CsRbIn2As2O in Cm; rSCAN (remark: doubtful: it includes the strain energy of another functional's geometry); ΔE_mix vs. C2/m Cs2In2As2O and C2/m Rb2In2As2O 2.852 meV per atom